Computed values

Ca3Pd2As4 (space group C2/m)
functional: r2SCAN
ΔEf: -0.95 eV per atom

Na3Bi2USe6 (space group C2/m, no. 12)
functional: r²SCAN+rVV10
ΔEf: -1.09 eV per atom

Na2Zn2Si2O7 (space group Ama2, no. 40)
functional: r2SCAN
ΔEf: -2.42 eV per atom

La3Cu4Ga4 (space group Immm, no. 71)
functional: r2SCAN
ΔEf: -0.48 eV per atom

NbPt5Zn (space group P4/mmm, no. 123)
functional: r2SCAN
ΔEf: -0.59 eV per atom

Tl3Mn2UTe6 (space group C2/m, no. 12)
functional: r²SCAN+rVV10
ΔEf: -0.57 eV per atom

V3Al (space group P4/mmm, no. 123)
functional: r2SCAN
ΔEf: -0.23 eV per atom

Ba2Ag3Sn6 (space group P-62m, no. 189)
functional: r2SCAN
ΔEf: -0.30 eV per atom

Ti3Rh4Au (space group P4/mmm, no. 123)
functional: r2SCAN
ΔEf: -0.71 eV per atom

C8H7NO4S (space group P-1, no. 2)
functional: r²SCAN+rVV10
ΔEf: -0.26 eV per atom

Cs2RbHgCl5 (space group Cmc21, no. 36)
functional: r²SCAN+rVV10
ΔEf: -1.83 eV per atom

CuMg14AlO16 (space group P4/mmm, no. 123)
functional: r2SCAN
ΔEf: -2.82 eV per atom

Cs2LiTiCl6 (space group Immm, no. 71)
functional: r²SCAN+U+rVV10
ΔEf: -2.17 eV per atom

K2Zn2TeO6 (space group C2/m, no. 12)
functional: r2SCAN
ΔEf: -1.58 eV per atom

CsRbMnBr4 (space group P21/m)
functional: r²SCAN+U+rVV10
ΔEf: -1.71 eV per atom

Fr2MnCl6 (space group Fm-3m)
functional: r²SCAN+U+rVV10
ΔEf: -1.67 eV per atom

Ba2PtAgN (space group P4/mmm, no. 123)
functional: r²SCAN+rVV10
ΔEf: -0.57 eV per atom

Sc3TeCl7 (space group P3m1, no. 156)
functional: r²SCAN+rVV10
ΔEf: -2.31 eV per atom

ZrIrSn (space group F-43m, no. 216)
functional: r2SCAN
ΔEf: -0.82 eV per atom

NaLiUBr6 (space group P-31c)
functional: r²SCAN+U
ΔEf: -1.69 eV per atom

Ce2MgN2Se2 (space group C2/m, no. 12)
functional: r2SCAN
ΔEf: -1.76 eV per atom

Nb4Mn2Si5 (space group Ibam)
functional: r2SCAN
ΔEf: -0.57 eV per atom

Pd6Sn2Si (space group P-62m)
functional: r2SCAN
ΔEf: -0.62 eV per atom

K2Mg3Cl8 (space group C2/m, no. 12)
functional: r²SCAN+rVV10
ΔEf: -2.25 eV per atom

TlLaTiS4 (space group P21/m)
functional: r²SCAN+rVV10
ΔEf: -1.62 eV per atom

Li4FeH6 (space group R-3c, no. 167)
functional: r2SCAN
ΔEf: -0.40 eV per atom

C10H12N2O7 (space group P1, no. 1)
functional: r²SCAN+rVV10
ΔEf: -0.55 eV per atom

Ag2SiF7 (space group C2/c)
functional: r²SCAN+rVV10
ΔEf: -2.31 eV per atom

KErP2S7 (space group P21/c)
functional: r2SCAN
ΔEf: -1.05 eV per atom

C8H7ClO2 (space group P21/c, no. 14)
functional: r²SCAN+rVV10
ΔEf: -0.30 eV per atom

Ba3IrC4 (space group C2/m, no. 12)
functional: r2SCAN
ΔEf: -0.24 eV per atom

SrLa4Pd4 (space group I4/m, no. 87)
functional: r2SCAN
ΔEf: -0.67 eV per atom